Simulation summary

With TM, we obtain for Mg2ScPd3 [P4/mmm] (uniaxial ε_[110] = +3%, ε_⊥ = 0) a calculated E_g of 0.00 eV. With vdW-DF3-opt1, we obtain for K2AuBr2Cl2 [Cmmm] (-1.5% (001) biaxial strain, out-of-plane dimension fixed) a mean density of states in a window of roughly ±0.2 eV centred on E_F of 0.388 states/eV per atom, an energy difference ΔE with respect to the unstrained lattice of 2.087 meV atom⁻¹ and an average in-plane normal stress (+ tensile, − compressive) of -0.762 GPa.